Calculated properties

[LDA] VSn2PtS8 (Cm), sheet, 2 layers: net moment = 0.08 μB/atom
[r²SCAN] Mg3Pd2Ag3 (P-62m), (10-10) surface, 18.8 Å film: density of states within about 0.2 eV of the Fermi level = 0.317 states/eV per atom
[vdW-DF2] Pd5ZnP (P4/mmm): density of states within about 0.4 eV of the Fermi level = 0.461 states/eV per atom
[HSE06] Sc3RuPt2 (P4/mmm), neutral Ru_{Pt}, 24-atom simulation cell, with respect to the elemental phases (remark: doubtful: it includes the strain energy of another functional's geometry): defect formation energy = 1.08 eV
[SevenNet-0 (machine-learned potential)] HfGeSi2O8 (Immm), neutral V_{Si}, 48-atom simulation cell, with respect to the elemental phases: defect formation energy = 12.75 eV
[LDA] MnAl6Si2 (P-62m), (10-10) surface, 11.8 Å film (remark: doubtful: it includes the strain energy of another functional's geometry): surface energy = 1.10 J/m2
[MS0] TiCo4Au (F-43m), Pt_{Au}, 1 in every 4 substituted (remark: doubtful: it includes the strain energy of another functional's geometry): substitution energy = -0.56 eV
[PBEsol+SOC] Ti3Cr5 (Im-3m) (remark: doubtful): net moment = 0.28 μB/atom
[r²SCAN+D3(BJ)] RhPdAs (10-10) (P-62m), film 16.7 angstroms in thickness: surface energy = 1.94 J/m2
[GGA-PBEsol] NbCoGe (001) (Pnma), film 3.5 angstroms in thickness: work function = 4.18 eV
[HSE06] MgV2O4 (R3m), neutral Vac_{Mg} (4-fold site), supercell of 28 atoms (remark: doubtful: the run may have ended in a false, metastable or unconverged electronic or spin state): density of states within about 0.4 eV of the Fermi level = 0.137 states/eV per atom
[r²SCAN] PdZnF6 (R-3), (11-20) surface, 12.5 Å film: electron affinity = 7.88 eV
[GGA-PBEsol] CV2 (P-3m1), Cd_{V}, 1 in every 18 substituted: density of states within about 0.4 eV of the Fermi level = 0.612 states/eV per atom
[r²SCAN] Nb2PtGa3 (P63/mmc), (10-10) surface, 13.4 Å film: surface energy = 1.72 J/m2
[GGA-PBEsol] PtSbSe (P213), Bi substituting for Sb, 1 in 16: substitution energy = 0.26 eV
[r²SCAN+rVV10] CoAl3 (P-3m1), neutral Al vacancy (12-fold site), 36-atom cell (remark: doubtful): net spin moment of the cell = 8.114 μB